Within r2SCAN meta-GGA, Sr2Ir4ZnSb3 (P-4m2) is found to have an interband ε2 at 3 eV of 9.4 and an interband ε2 at 5 eV of 5.9. Within r2SCAN meta-GGA, SrLaIn4 (F-43m) is found to have an interband ε2 at 0.5 eV of 74, an interband ε2 at 0.75 eV of 64, an interband ε2 at 1 eV of 42, an interband ε2 at 1.25 eV of 41, an interband ε2 at 1.5 eV of 28 and an interband ε2 at 2 eV of 17. Within r2SCAN meta-GGA, ZrCo3Si2 (P6/mmm) is found to have an interband ε2 at 0.5 eV of 23, an interband ε2 at 0.75 eV of 25, an interband ε2 at 1 eV of 39, an interband ε2 at 1.25 eV of 33, an interband ε2 at 1.5 eV of 20 and an interband ε2 at 2 eV of 19. Within r2SCAN meta-GGA, ZrRhAs (Pnma) is found to have an interband ε2 at 0.5 eV of 31, an interband ε2 at 0.75 eV of 23, an interband ε2 at 1 eV of 24, an interband ε2 at 1.25 eV of 31, an interband ε2 at 1.5 eV of 32 and an interband ε2 at 2 eV of 23. Within r2SCAN meta-GGA, Mg3NiRh2In3 (P-62m) is found to have an interband ε2 at 0.5 eV of 94, an interband ε2 at 0.75 eV of 45, an interband ε2 at 1 eV of 33, an interband ε2 at 1.25 eV of 25, an interband ε2 at 1.5 eV of 21 and an interband ε2 at 2 eV of 15. Within r2SCAN meta-GGA, Cu6SnSi (Pmm2) is found to have an interband ε2 at 0.5 eV of 79, an interband ε2 at 0.75 eV of 34, an interband ε2 at 1 eV of 16, an interband ε2 at 1.25 eV of 7.9, an interband ε2 at 1.5 eV of 5.8 and an interband ε2 at 2 eV of 13. Within r2SCAN meta-GGA, Sc3Pd4Ag (R-3m) is found to have an interband ε2 at 3 eV of 9.1 and an interband ε2 at 5 eV of 11. Nb3Mo7 (C2/m) was studied in r2SCAN meta-GGA, where its interband ε2 at 0.5 eV equals 29, its interband ε2 at 0.75 eV equals 23, its interband ε2 at 1 eV equals 34, its interband ε2 at 1.25 eV equals 38, its interband ε2 at 1.5 eV equals 35 and its interband ε2 at 2 eV equals 25. LaAuZn3 (I4mm) was studied in r2SCAN meta-GGA, where its interband ε2 at 3 eV equals 8.7 and its interband ε2 at 5 eV equals 7.1. Ca3Al2Ge2 (Immm) was studied in r2SCAN meta-GGA, where its interband ε2 at 3 eV equals 14 and its interband ε2 at 5 eV equals 5.6. Within r2SCAN meta-GGA, SrPtZn (Pnma) is found to have an interband ε2 at 0.5 eV of 24, an interband ε2 at 0.75 eV of 35, an interband ε2 at 1 eV of 26, an interband ε2 at 1.25 eV of 20, an interband ε2 at 1.5 eV of 17 and an interband ε2 at 2 eV of 19. Within r2SCAN meta-GGA, RhZnGa4 (I4/mcm) is found to have an interband ε2 at 3 eV of 19 and an interband ε2 at 5 eV of 7.9. Within r2SCAN meta-GGA, Sr3Zn2In (Cmmm) is found to have an interband ε2 at 3 eV of 4.4 and an interband ε2 at 5 eV of 4.7. CuAg4Zn5 (P4/mmm) was studied in r2SCAN meta-GGA, where its interband ε2 at 0.5 eV equals 42, its interband ε2 at 0.75 eV equals 12, its interband ε2 at 1 eV equals 3.8, its interband ε2 at 1.25 eV equals 1.9, its interband ε2 at 1.5 eV equals 1.3 and its interband ε2 at 2 eV equals 5.7. La2Cu3AuGe4 (P-4m2) was studied in r2SCAN meta-GGA, where its interband ε2 at 0.5 eV equals 76, its interband ε2 at 0.75 eV equals 45, its interband ε2 at 1 eV equals 27, its interband ε2 at 1.25 eV equals 18, its interband ε2 at 1.5 eV equals 15 and its interband ε2 at 2 eV equals 20. BaRu2Si2 (I4/mmm) was studied in r2SCAN meta-GGA, where its interband ε2 at 3 eV equals 9.5 and its interband ε2 at 5 eV equals 6.2. Within r2SCAN meta-GGA, Zr2NiSi (P21/m) is found to have an interband ε2 at 0.5 eV of 82, an interband ε2 at 0.75 eV of 43, an interband ε2 at 1 eV of 27, an interband ε2 at 1.25 eV of 24, an interband ε2 at 1.5 eV of 22 and an interband ε2 at 2 eV of 14. MoIr2Zn (P4/mmm) was studied in r2SCAN meta-GGA, where its interband ε2 at 3 eV equals 21 and its interband ε2 at 5 eV equals 10. Ti2V2Co (I4/mmm) was studied in r2SCAN meta-GGA, where its interband ε2 at 3 eV equals 19 and its interband ε2 at 5 eV equals 8.9. La3NiAl5 (P-62m) was studied in r2SCAN meta-GGA, where its interband ε2 at 0.5 eV equals 41, its interband ε2 at 0.75 eV equals 28, its interband ε2 at 1 eV equals 33, its interband ε2 at 1.25 eV equals 36, its interband ε2 at 1.5 eV equals 28 and its interband ε2 at 2 eV equals 26. Within r2SCAN meta-GGA, HfNiC (P-62m) is found to have an interband ε2 at 3 eV of 14 and an interband ε2 at 5 eV of 9.8. Within r2SCAN meta-GGA, Sr3Pt4Ga4 (I-43m) is found to have an interband ε2 at 3 eV of 7.9 and an interband ε2 at 5 eV of 6.2. Sc6RhCu2 (Immm) was studied in r2SCAN meta-GGA, where its interband ε2 at 0.5 eV equals 56, its interband ε2 at 0.75 eV equals 45, its interband ε2 at 1 eV equals 35, its interband ε2 at 1.25 eV equals 29, its interband ε2 at 1.5 eV equals 28 and its interband ε2 at 2 eV equals 21. Within r2SCAN meta-GGA, LaAgAl3 (I-4m2) is found to have an interband ε2 at 0.5 eV of 27, an interband ε2 at 0.75 eV of 25, an interband ε2 at 1 eV of 26, an interband ε2 at 1.25 eV of 27, an interband ε2 at 1.5 eV of 28 and an interband ε2 at 2 eV of 24.